Simulation summary

[DFT (PBEsol)] Ba2Mn4Pb3Ge (space group Amm2) (remark: not the ground state): compression modulus = 46 GPa
[DFT (PBEsol)] Ba2Ga4Te5Se3 (space group Pm): compression modulus = 26 GPa
[HSE06+D3(BJ)] Zr3Ti3Te4 (space group Amm2): compression modulus = 77 GPa
[DFT (PBEsol)] In6P5Sb (space group C222): compression modulus = 62 GPa
[DFT (PBEsol)] K2CaPbBr6 (space group R3): compression modulus = 21 GPa
[DFT (PBEsol)] NbAg5 (space group P4/mmm): compression modulus = 134 GPa
[MACE-MPA-0 (machine-learned potential)] Li2TlAlSe2S2 (space group C2): compression modulus = 35 GPa
[PBEsol+SOC] ScAuZnAl (space group F-43m): compression modulus = 115 GPa
[DFT (PBEsol)] Sc2SeO (space group R-3m): compression modulus = 125 GPa
[HSE03] MgSc2Zn (space group Fm-3m): compression modulus = 62 GPa
[MACE-MPA-0+D3(BJ) (machine-learned potential)] CuAgTe4O10 (space group P-1): compression modulus = 40 GPa
[PET-OMat-S+D3(BJ) (machine-learned potential)] In5PSb4 (space group I-4): compression modulus = 45 GPa